Relaxed structures from a DFT study of Cd on Al's site at the Al core of the 30° Shockley partial in AlSb (F-43m)

They can include metastable forms and reference structures, such as a clean host or a free molecule. Learned potentials proposed many of the starting structures, and made any amorphous part.

The defect in the dipole's cell (Al287CdSb288, charge -1), relaxed in r2SCAN:
576
Lattice="23.3494 -21.4254 1.0394 22.1577 21.4254 -0.9375 0 0 17.4789" pbc="T T T"
Sb 13.613 10.257 -0.406
Al 16.156 11.145 -0.264
Al 31.293 11.14 -0.327
Sb 18.732 6.682 -0.214
Sb 26.311 6.666 -0.178
Al 21.261 7.564 -0.177
Al 28.827 7.551 -0.236
Sb 21.23 10.238 -0.191
Sb 28.79 10.224 -0.24
Al 23.754 11.123 -0.185
Sb 16.177 13.822 -0.237
Al 18.714 14.707 -0.156
Al 26.271 14.688 -0.178
Al 18.803 4.012 -0.142
Al 26.389 3.993 -0.119
Sb 23.754 13.798 -0.145
Sb 18.78 17.382 -0.061
Sb 26.301 17.364 -0.094
Al 24.002 0.431 0.036
Al 16.573 0.459 0.045
Al 21.316 18.278 -0.035
Sb 14.118 -0.486 0.135
Al 29.264 -3.123 0.244
Al 14.141 -3.167 0.299
Sb 34.351 -3.943 0.355
Al 11.684 -6.866 0.502
Al 34.409 -6.608 0.498
Sb 11.712 -4.236 0.509
Sb 9.135 -7.63 0.644
Al 6.643 -3.149 0.774
Cd 36.983 -3.063 0.901
Sb 6.697 -0.456 0.934
Al 4.247 0.485 1.047
Sb 44.894 -0.465 1.171
Al 42.387 0.436 1.241
Sb 4.608 3.143 1.322
Sb 37.215 -0.317 1.425
Al 7.175 4.015 1.395
Sb 7.238 6.693 1.493
Al 37.582 4.08 1.627
Sb 37.619 6.746 1.663
Al 9.79 7.556 1.698
Sb 12.44 3.077 1.823
Sb 35.06 3.301 1.826
Al 32.586 7.62 1.81
Sb 32.566 10.282 1.834
Al 12.346 11.197 1.751
Al 14.969 4.01 1.949
Sb 14.912 6.686 1.864
Sb 30.095 6.676 1.94
Sb 17.431 10.245 1.932
Sb 10.437 -0.667 1.998
Al 30.165 3.998 2.004
Sb 22.528 6.67 2.015
Al 17.45 7.571 1.956
Al 25.049 7.555 2.007
Sb 25.014 10.228 1.996
Al 19.963 11.133 1.992
Al 27.531 11.113 1.953
Sb 19.977 13.809 2.03
Sb 27.521 13.785 1.988
Sb 32.767 -0.451 2.117
Sb 20.078 3.112 2.065
Sb 27.657 3.104 2.068
Al 22.602 3.997 2.079
Al 22.503 14.699 2.051
Sb 22.561 17.375 2.142
Al 25.082 18.281 2.118
Sb 25.303 -0.46 2.215
Al 20.239 0.445 2.241
Al 27.818 0.43 2.177
Sb 17.731 -0.449 2.29
Al 12.821 0.451 2.252
Sb 20.395 -18.302 2.402
Al 22.912 -17.395 2.363
Sb 22.989 -14.717 2.444
Al 22.989 -6.689 2.446
Sb 22.925 -4.016 2.372
Al 17.876 -3.122 2.402
Al 25.447 -3.131 2.376
Al 17.97 -13.801 2.512
Al 25.515 -13.826 2.452
Sb 17.975 -11.13 2.536
Sb 25.543 -11.148 2.482
Al 28.076 -10.261 2.526
Al 20.492 -10.247 2.485
Sb 20.468 -7.574 2.465
Sb 28.068 -7.584 2.496
Sb 15.376 -4.03 2.498
Sb 30.542 -4.007 2.479
Al 33.078 -3.092 2.493
Al 15.419 -6.705 2.551
Al 30.602 -6.684 2.569
Al 10.399 -3.281 2.62
Al 35.074 0.76 2.615
Sb 33.169 -11.175 2.684
Al 12.934 -10.287 2.678
Sb 12.92 -7.623 2.712
Sb 35.722 -7.534 2.717
Al 7.872 -6.755 2.843
Sb 7.887 -4.091 2.906
Al 38.282 -6.68 2.997
Al 8.162 0.46 3.003
Sb 38.38 -4.035 3.13
Al 40.895 -3.159 3.204
Sb 3.08 -0.461 3.241
Al 0.584 0.454 3.305
Sb 41.15 -0.477 3.415
Al 38.662 0.44 3.521
Sb 8.501 3.085 3.562
Sb 38.812 3.135 3.776
Al 11.078 3.916 3.941
Sb 11.075 6.619 3.913
Al 36.365 7.614 3.867
Al 33.864 4.198 4.023
Sb 33.823 6.836 4.01
Al 13.61 7.561 4.024
Sb 13.613 10.254 3.962
Al 31.308 11.14 4.04
Al 28.835 7.564 4.129
Sb 28.798 10.237 4.127
Al 16.16 11.127 4.115
Sb 16.183 13.799 4.144
Sb 16.256 3.114 4.175
Sb 31.428 3.105 4.178
Al 18.793 4 4.231
Al 26.391 3.994 4.246
Sb 18.726 6.673 4.156
Sb 26.321 6.669 4.188
Al 21.257 7.56 4.193
Sb 21.232 10.235 4.177
Al 23.757 11.125 4.184
Sb 23.768 13.802 4.222
Al 18.716 14.699 4.224
Al 26.288 14.696 4.19
Al 31.533 0.405 4.318
Sb 23.877 3.106 4.272
Sb 18.804 17.373 4.339
Sb 26.344 17.377 4.271
Sb 21.537 -0.455 4.413
Sb 29.025 -0.46 4.407
Al 24.043 0.436 4.392
Al 16.407 0.452 4.442
Al 21.327 18.278 4.354
Sb 24.163 -18.291 4.542
Al 21.659 -3.126 4.548
Al 19.152 -17.387 4.607
Al 26.698 -17.385 4.554
Sb 26.78 -14.709 4.641
Al 21.733 -13.818 4.637
Sb 24.256 -7.579 4.641
Sb 19.148 -4.018 4.583
Sb 26.718 -4.023 4.587
Al 29.243 -3.125 4.626
Sb 13.878 -0.467 4.562
Sb 19.218 -14.709 4.679
Al 29.319 -13.82 4.707
Sb 21.75 -11.141 4.668
Sb 29.36 -11.138 4.725
Al 16.718 -10.252 4.733
Al 24.274 -10.254 4.663
Sb 16.696 -7.582 4.72
Al 19.207 -6.69 4.652
Al 26.785 -6.697 4.666
Sb 34.499 -3.897 4.749
Al 14.098 -3.137 4.672
Sb 14.212 -11.155 4.831
Al 31.902 -10.243 4.841
Sb 31.921 -7.55 4.778
Al 11.624 -6.694 4.879
Al 34.46 -6.598 4.869
Sb 11.59 -3.996 4.892
Sb 9.129 -7.617 5.013
Al 6.709 -3.155 5.138
Sb 6.976 -0.472 5.243
Al 35.118 0.73 5.23
Al 37.1 -3.108 5.258
Al 4.445 0.455 5.378
Sb 44.826 -0.463 5.571
Al 42.324 0.446 5.644
Sb 37.43 -0.468 5.721
Sb 4.638 3.128 5.681
Al 7.194 4.007 5.743
Sb 7.249 6.689 5.85
Al 37.606 4.097 5.973
Sb 37.625 6.757 6.037
Sb 35.117 3.245 6.144
Al 9.796 7.556 6.06
Al 12.349 11.185 6.121
Sb 12.399 3.05 6.216
Sb 14.9 6.665 6.237
Al 32.575 7.638 6.22
Sb 32.562 10.295 6.222
Al 14.946 3.983 6.328
Al 30.151 4.004 6.343
Sb 30.087 6.682 6.311
Al 17.444 7.55 6.329
Sb 17.434 10.225 6.305
Al 27.531 11.108 6.324
Sb 20.084 3.111 6.43
Sb 27.645 3.107 6.439
Al 22.606 3.997 6.446
Sb 22.531 6.669 6.382
Al 25.052 7.553 6.372
Sb 25.014 10.225 6.364
Al 19.966 11.12 6.362
Sb 19.988 13.796 6.398
Sb 27.517 13.779 6.363
Al 22.513 14.694 6.417
Sb 32.963 -0.39 6.468
Sb 22.586 17.37 6.511
Al 25.102 18.285 6.477
Sb 17.76 -0.455 6.59
Sb 25.272 -0.463 6.607
Al 20.261 0.444 6.572
Al 27.775 0.433 6.577
Al 22.907 -17.391 6.738
Sb 22.919 -4.017 6.75
Sb 20.387 -18.296 6.778
Sb 22.986 -14.713 6.816
Al 25.512 -13.814 6.824
Sb 20.466 -7.573 6.842
Al 22.986 -6.69 6.82
Sb 15.377 -4.036 6.839
Sb 30.593 -3.985 6.832
Al 17.876 -3.126 6.755
Al 25.439 -3.132 6.752
Al 12.665 0.432 6.804
Al 17.977 -13.8 6.879
Sb 17.977 -11.129 6.911
Sb 25.547 -11.137 6.851
Al 20.493 -10.246 6.858
Al 28.082 -10.249 6.898
Sb 28.084 -7.569 6.864
Al 15.424 -6.71 6.906
Al 30.622 -6.668 6.937
Al 33.135 -3.045 6.86
Sb 33.17 -11.174 7.05
Al 12.933 -10.29 7.015
Sb 12.922 -7.628 7.007
Sb 35.716 -7.545 7.099
Al 7.868 -6.766 7.222
Al 10.374 -3.277 7.195
Sb 7.866 -4.106 7.312
Al 38.268 -6.692 7.355
Sb 38.312 -4.011 7.48
Sb 3.128 -0.454 7.535
Al 40.872 -3.136 7.558
Al 0.628 0.458 7.624
Al 8.002 0.489 7.559
Sb 10.37 -0.66 7.811
Sb 41.055 -0.456 7.828
Al 38.542 0.469 7.969
Sb 8.462 3.117 7.953
Sb 38.784 3.147 8.146
Al 36.359 7.621 8.238
Al 11.055 3.932 8.322
Sb 11.067 6.63 8.285
Sb 13.614 10.253 8.333
Al 33.87 4.058 8.357
Sb 33.85 6.732 8.363
Al 13.607 7.561 8.394
Al 31.291 11.143 8.417
Sb 16.277 3.113 8.541
Sb 31.393 3.131 8.535
Sb 18.737 6.672 8.524
Al 28.825 7.552 8.504
Sb 21.236 10.232 8.548
Sb 28.789 10.225 8.5
Al 16.16 11.13 8.473
Sb 16.187 13.809 8.499
Al 31.613 0.466 8.612
Sb 23.871 3.104 8.646
Al 18.805 4.004 8.597
Al 26.386 3.994 8.62
Sb 26.31 6.667 8.561
Al 21.264 7.559 8.562
Al 23.759 11.119 8.555
Sb 23.761 13.794 8.594
Al 18.726 14.697 8.583
Al 26.277 14.686 8.562
Sb 26.312 17.362 8.646
Sb 29.1 -0.451 8.741
Sb 18.798 17.374 8.681
Al 21.334 18.28 8.707
Sb 21.487 -0.454 8.794
Al 24 0.433 8.774
Al 16.573 0.458 8.784
Sb 24.176 -18.29 8.903
Al 26.711 -17.387 8.91
Sb 26.741 -4.015 8.948
Al 21.638 -3.125 8.918
Sb 14.118 -0.487 8.874
Al 19.143 -17.397 8.983
Sb 26.785 -14.711 9.001
Al 21.728 -13.823 9.01
Sb 21.753 -11.145 9.037
Al 24.276 -10.254 9.034
Sb 24.264 -7.578 9.009
Al 19.192 -6.688 9.024
Al 26.794 -6.69 9.033
Sb 19.126 -4.014 8.955
Al 14.14 -3.168 9.038
Al 29.274 -3.119 8.982
Sb 19.21 -14.716 9.052
Al 29.326 -13.832 9.07
Sb 29.362 -11.147 9.092
Al 16.705 -10.253 9.104
Sb 16.677 -7.58 9.094
Sb 34.465 -3.905 9.139
Sb 14.187 -11.133 9.203
Al 31.902 -10.25 9.211
Sb 31.914 -7.556 9.152
Al 11.683 -6.866 9.241
Sb 11.711 -4.236 9.248
Al 34.451 -6.608 9.251
Sb 9.134 -7.628 9.385
Al 6.651 -3.149 9.514
Al 37.031 -3.068 9.647
Sb 6.699 -0.456 9.674
Al 4.249 0.487 9.788
Sb 44.897 -0.463 9.912
Al 42.392 0.442 9.982
Sb 37.198 -0.409 10.122
Sb 4.61 3.144 10.062
Al 7.176 4.015 10.134
Sb 7.239 6.694 10.233
Al 37.579 4.073 10.367
Sb 37.616 6.739 10.402
Al 9.79 7.553 10.437
Al 12.347 11.177 10.494
Sb 12.44 3.075 10.562
Sb 35.071 3.255 10.558
Sb 14.912 6.682 10.603
Al 32.585 7.618 10.552
Sb 32.565 10.28 10.576
Sb 10.438 -0.668 10.738
Al 14.969 4.007 10.688
Al 30.161 3.998 10.744
Sb 30.093 6.676 10.68
Al 17.453 7.559 10.692
Al 25.049 7.554 10.748
Sb 17.44 10.23 10.663
Sb 25.014 10.227 10.738
Al 19.969 11.127 10.729
Al 27.532 11.112 10.694
Sb 27.523 13.784 10.73
Sb 20.078 3.111 10.807
Sb 27.653 3.105 10.807
Al 22.601 3.996 10.82
Sb 22.528 6.668 10.757
Sb 19.985 13.802 10.768
Al 22.51 14.696 10.788
Sb 32.741 -0.457 10.857
Al 27.812 0.432 10.915
Sb 22.576 17.372 10.879
Al 25.093 18.281 10.855
Sb 25.299 -0.46 10.953
Sb 17.73 -0.449 11.03
Al 20.239 0.444 10.981
Al 12.822 0.45 10.991
Sb 20.399 -18.301 11.143
Al 22.917 -17.394 11.103
Sb 22.92 -4.017 11.107
Al 17.874 -3.122 11.142
Al 25.44 -3.132 11.107
Sb 22.989 -14.717 11.184
Al 25.516 -13.825 11.192
Sb 25.545 -11.147 11.22
Al 20.49 -10.251 11.224
Sb 20.466 -7.577 11.203
Sb 28.071 -7.583 11.234
Al 22.986 -6.691 11.184
Sb 15.374 -4.03 11.239
Sb 30.563 -4.01 11.208
Al 17.968 -13.809 11.251
Sb 17.973 -11.136 11.275
Al 28.078 -10.26 11.266
Al 15.418 -6.705 11.291
Al 30.607 -6.687 11.313
Al 33.098 -3.084 11.265
Sb 33.167 -11.176 11.424
Al 12.931 -10.285 11.419
Al 10.401 -3.281 11.361
Al 35.057 0.712 11.37
Sb 12.918 -7.622 11.453
Sb 35.718 -7.553 11.471
Al 7.873 -6.754 11.584
Sb 7.889 -4.09 11.649
Al 38.272 -6.703 11.714
Al 8.163 0.459 11.743
Sb 38.326 -4.024 11.792
Al 40.889 -3.15 11.914
Sb 3.079 -0.461 11.98
Al 0.583 0.455 12.047
Sb 41.147 -0.477 12.15
Al 38.643 0.387 12.273
Sb 8.501 3.084 12.302
Sb 38.799 3.095 12.502
Al 36.363 7.612 12.605
Al 11.078 3.914 12.68
Sb 11.075 6.616 12.652
Sb 33.826 6.813 12.742
Sb 13.613 10.247 12.704
Al 33.87 4.17 12.757
Al 13.61 7.556 12.764
Al 16.161 11.118 12.833
Al 31.307 11.141 12.779
Sb 16.256 3.115 12.915
Sb 31.424 3.102 12.916
Sb 18.726 6.674 12.898
Sb 26.32 6.669 12.929
Al 21.256 7.56 12.934
Al 28.834 7.564 12.87
Sb 21.232 10.235 12.919
Sb 28.797 10.237 12.868
Al 23.757 11.125 12.925
Sb 16.187 13.788 12.857
Al 26.287 14.696 12.931
Sb 23.876 3.106 13.013
Al 18.793 4 12.973
Al 26.389 3.994 12.987
Sb 23.767 13.802 12.964
Al 18.716 14.697 12.954
Sb 26.344 17.377 13.013
Sb 29.014 -0.464 13.143
Al 24.042 0.435 13.132
Al 31.519 0.404 13.067
Sb 18.795 17.373 13.053
Al 21.321 18.276 13.073
Sb 21.537 -0.456 13.153
Al 16.408 0.452 13.182
Sb 24.164 -18.292 13.282
Al 19.141 -17.407 13.346
Al 26.699 -17.386 13.294
Sb 19.147 -4.019 13.322
Sb 26.709 -4.029 13.313
Al 21.658 -3.127 13.286
Al 29.231 -3.13 13.347
Sb 13.879 -0.467 13.302
Sb 19.209 -14.724 13.418
Sb 26.779 -14.71 13.38
Al 21.726 -13.827 13.377
Al 29.318 -13.823 13.447
Sb 21.745 -11.148 13.406
Al 24.269 -10.26 13.401
Sb 24.251 -7.585 13.378
Al 19.206 -6.692 13.391
Al 26.78 -6.702 13.403
Al 14.098 -3.137 13.413
Sb 29.358 -11.141 13.464
Al 16.717 -10.255 13.471
Sb 16.695 -7.585 13.459
Sb 31.917 -7.556 13.522
Sb 34.483 -3.905 13.512
Sb 14.21 -11.157 13.569
Al 31.9 -10.248 13.584
Al 11.624 -6.693 13.62
Al 34.456 -6.608 13.624
Sb 11.591 -3.996 13.634
Sb 9.129 -7.616 13.753
Al 6.709 -3.154 13.879
Al 37.089 -3.121 13.992
Sb 6.976 -0.471 13.983
Al 35.117 0.698 13.986
Al 4.444 0.454 14.118
Sb 44.815 -0.465 14.307
Al 42.31 0.439 14.399
Sb 4.637 3.127 14.421
Sb 37.429 -0.488 14.489
Al 7.193 4.004 14.483
Sb 7.248 6.685 14.589
Al 37.603 4.085 14.703
Sb 37.622 6.748 14.769
Al 9.795 7.552 14.799
Sb 35.116 3.223 14.884
Al 32.578 7.632 14.95
Al 12.345 11.185 14.861
Sb 12.399 3.05 14.956
Sb 14.899 6.667 14.979
Sb 30.088 6.68 15.049
Sb 17.427 10.237 15.041
Sb 32.563 10.29 14.956
Al 14.946 3.984 15.068
Al 30.151 4.002 15.084
Sb 22.53 6.67 15.124
Al 17.44 7.56 15.068
Al 25.051 7.553 15.113
Sb 25.012 10.226 15.105
Al 19.96 11.127 15.1
Al 27.53 11.108 15.064
Sb 19.979 13.802 15.138
Sb 27.516 13.779 15.105
Sb 32.947 -0.411 15.205
Sb 20.084 3.113 15.173
Sb 27.645 3.104 15.178
Al 22.606 3.997 15.188
Al 22.506 14.697 15.155
Sb 22.57 17.374 15.243
Al 25.09 18.285 15.214
Sb 17.761 -0.455 15.331
Sb 25.271 -0.465 15.347
Al 20.262 0.445 15.313
Al 27.774 0.43 15.32
Sb 20.382 -18.302 15.518
Al 22.902 -17.395 15.476
Sb 22.919 -4.019 15.487
Al 17.878 -3.126 15.495
Al 25.44 -3.135 15.487
Al 12.665 0.432 15.544
Sb 22.982 -14.717 15.555
Al 17.974 -13.804 15.618
Al 25.508 -13.819 15.563
Sb 17.975 -11.132 15.649
Sb 25.541 -11.143 15.589
Al 28.074 -10.257 15.637
Al 20.491 -10.249 15.597
Sb 20.465 -7.576 15.58
Sb 28.071 -7.579 15.601
Al 15.424 -6.71 15.645
Al 22.985 -6.692 15.559
Sb 15.378 -4.036 15.579
Sb 30.542 -4 15.552
Al 33.071 -3.073 15.609
Sb 12.923 -7.629 15.747
Al 30.606 -6.68 15.678
Sb 33.168 -11.18 15.791
Al 12.933 -10.291 15.753
Sb 35.717 -7.551 15.845
Al 10.373 -3.277 15.936
Al 7.866 -6.766 15.962
Al 38.28 -6.702 16.065
Sb 7.865 -4.105 16.054
Sb 38.34 -4.063 16.135
Al 40.853 -3.153 16.272
Sb 3.124 -0.455 16.272
Al 8.001 0.489 16.298
Al 0.621 0.453 16.361
Sb 10.369 -0.659 16.55
Sb 41.037 -0.467 16.573
Al 38.534 0.494 16.747
Sb 8.462 3.116 16.693
Sb 38.793 3.169 16.877
Sb 11.066 6.63 17.026
Al 36.362 7.618 16.975
Al 11.055 3.933 17.062
Al 33.867 4.065 17.092
Sb 33.85 6.737 17.095
Al 13.606 7.566 17.135
Sb 16.277 3.115 17.282
Sb 31.394 3.128 17.274
Al 31.619 0.461 17.359
Sb 23.873 3.103 17.385
Sb 21.489 -0.454 17.534
Sb 29.103 -0.454 17.481
Sb 24.171 -18.294 17.642
Al 26.705 -17.393 17.65
Al 19.147 -17.385 17.722
Sb 26.779 -14.718 17.74
Al 21.73 -13.818 17.749
Sb 24.262 -7.578 17.748
Sb 19.13 -4.014 17.694
Sb 26.733 -4.017 17.689
Al 21.644 -3.125 17.658
Sb 19.214 -14.707 17.792
Al 29.319 -13.842 17.809
Sb 29.349 -11.161 17.831
Sb 21.753 -11.141 17.777
Al 16.706 -10.253 17.842
Al 24.276 -10.253 17.773
Sb 16.678 -7.58 17.832
Al 19.193 -6.688 17.763
Al 26.791 -6.692 17.773
Sb 14.189 -11.135 17.94
Sb 31.89 -7.585 17.889
Al 31.885 -10.268 17.95
